Within RPBE-D3//r2SCAN+rVV10, SiHCl3 adsorbed on GaN(0001), with NH2 on three in four of the top Ga atoms and NH3 on the rest (coverage 0.95 per nm², intact) (remark: not checked against measurements; the slab has an unscreened polarization field) is found to have an E_slab+ads − E_slab − E_ads,free of -0.36 eV.

Within r2SCAN+rVV10//rev-vdW-DF2, adsorbed SiH4 on the Si-terminated CoSi2(111) slab with a preadsorbed acac coverage of 3.4 nm⁻² (1.49 nm² cell, acac: acetylacetonate) (remark: the same calculation in rev-vdW-DF2 missed its lab check on clean surfaces; the surface itself rearranges; the layer rearranges into a lower form than its reference; the layer has a lower arrangement that the search missed) is found to have a chemisorption or physisorption energy (negative if bound) of -0.18 eV.

Within rev-vdW-DF2//r2SCAN+rVV10, MeOH adsorbed on Ge(100)-(2×1), with one SH and one H on each dimer, and every SH on the same side of the row (coverage 0.78 per nm², intact) (remark: not checked against measurements) is found to have an E_slab+ads − E_slab − E_ads,free of -0.49 eV.

Within RPBE//rev-vdW-DF2, 1,5-C8H12 on Ir(100) (cod: 1,5-cyclooctadiene) (remark: the same calculation in rev-vdW-DF2 missed its lab check) is found to have a chemisorption or physisorption energy (negative if bound) of -0.82 eV and a formation energy w.r.t. CH4(g) + H2(g) of 8.48 eV.

Within rev-vdW-DF2//r2SCAN+rVV10, InMe3 adsorbed on AlN(0001), with three F for every four top Al atoms (coverage 1.00 per nm², intact) (remark: not checked against measurements; partly dissociated, with a bond stretched by over 18%; the slab has an unscreened polarization field; at best metastable, as a reacted form is lower in r2SCAN+rVV10; a bond of the surface opens) is found to have an E_slab+ads − E_slab − E_ads,free of -2.10 eV.

Al(CH2CHCH2)(N(CH3)2)2 adsorbed on Al-terminated Ni2Al3(10-11) was studied in optB88-vdW//rev-vdW-DF2 (remark: the same calculation in rev-vdW-DF2 missed its lab check), where its chemisorption or physisorption energy (negative if bound) equals -3.47 eV and its reaction energy to form it from solid aluminum and gaseous CH4, NH3 and H2 equals 2.87 eV.

Within r2SCAN+rVV10//rev-vdW-DF2, CH3 adsorbed on Ru(10-15) precovered with 1.8 PhEt per nm² (1.69 nm² cell, PhEt: ethylbenzene) (remark: the same calculation in rev-vdW-DF2 missed its lab check on clean surfaces) is found to have a chemisorption or physisorption energy (negative if bound) of -2.43 eV.

Within RPBE//rev-vdW-DF2, atomic Cl on Mo3Si(110), Si termination, precovered by 5.9 Si per nm² (1.35 nm² cell) (remark: the same calculation in rev-vdW-DF2 missed its lab check on clean surfaces) is found to have a chemisorption or physisorption energy (negative if bound) of -2.60 eV and an adsorption energy relative to that on the clean surface (positive = destabilized) of 0.27 eV.

adsorbed NO on β-Ga2O3(010) after fluorination to 2.9 terminal plus 8.7 bridging F per nm² (coverage 0.73 per nm², intact) was studied in rev-vdW-DF2//r2SCAN+rVV10 (remark: not checked against measurements; the surface is metastable, as it has a lower form), where its E_slab+ads − E_slab − E_ads,free equals -0.65 eV.

CoCp(CO)2 adsorbed on hydroxylated monoclinic HfO2(001), with 7.6 bridging OH per nm² (coverage 0.95 per nm², intact) was studied in r2SCAN+rVV10 (remark: not checked against measurements), where its E_slab+ads − E_slab − E_ads,free equals -0.87 eV.

aniline adsorbed on amorphous Si3N4 with 4.3 F and 4.3 NH per nm² (coverage 0.86 per nm², intact) was studied in r2SCAN+rVV10 (remark: not checked against measurements; one small patch, and a learned potential made the glass; the surface is metastable, as it has a lower form), where its E_slab+ads − E_slab − E_ads,free equals -0.91 eV.

Within optB88-vdW//rev-vdW-DF2, Al(CH3)3_ad on the CoAl(110) facet terminated by both Al and Co and already bearing Cl adatoms at an areal density of 6.6 nm⁻² (0.91 nm² cell) (remark: the same calculation in rev-vdW-DF2 missed its lab check on clean surfaces) is found to have a chemisorption or physisorption energy (negative if bound) of -0.62 eV.

MoO2I2 adsorbed on tetragonal MoSi2(110) with mixed Mo/Si termination was studied in optB88-vdW//rev-vdW-DF2 (remark: the same calculation in rev-vdW-DF2 missed its lab check), where its chemisorption or physisorption energy (negative if bound) equals -4.42 eV and its reaction energy to form it from solid molybdenum and gaseous HI, H2O and H2 equals -5.33 eV.

AlH(CH3)Cl adsorbate on Al/Cu-terminated η2-CuAl(001) slab (axes b < c < a) was studied in RPBE//rev-vdW-DF2 (remark: the same calculation in rev-vdW-DF2 missed its lab check), where its chemisorption or physisorption energy (negative if bound) equals -1.37 eV and its reaction energy to form it from solid aluminum and gaseous CH4, HCl and H2 equals -1.36 eV.

SiH2Cl2 adsorbate on the Si-terminated (011) surface of PtSi (axis setting b < a < c) precovered with 15.8 Si atoms per nm² (1.58 nm² cell) was studied in rev-vdW-DF2 (remark: this method missed its lab check on clean surfaces; the search may have missed a lower arrangement of the layer), where its chemisorption or physisorption energy (negative if bound) equals -0.42 eV and its adsorption energy relative to that on the clean surface (positive = destabilized) equals -0.06 eV.

Si3H8 on CO-covered, Si-terminated NiSi2(111) (CO coverage 7.8 nm⁻²) (1.15 nm² cell) was studied in RPBE//rev-vdW-DF2 (remark: the same calculation in rev-vdW-DF2 missed its lab check on clean surfaces; the surface itself rearranges; the layer rearranges into a lower form than its reference; an adsorbed state may be short-lived; the layer has a lower arrangement that the search missed; the layer is metastable), where its chemisorption or physisorption energy (negative if bound) equals 0.39 eV and its adsorption energy relative to that on the clean surface (positive = destabilized) equals 0.10 eV.